Formula  Space group  System  Method  Average volume per atom [Å³/atom]
Sc₂InAl₃N₆  No. 8  (001) in-plane biaxial strain of -4.5%  r²SCAN  10.0
Pt₂Pd₂GeSi  No. 8  -  PBEsol  15.7
TiTaRu₂  No. 123  -  WC  14.9
W₃MoS₄Te₄  No. 156  -  PBE+D3(BJ)  20.4